{"formula": "SnGeBi4Te8", "sg": "C2/m", "xc": "PBE0@PBE", "calculated band-gap energy [eV]": 1.18}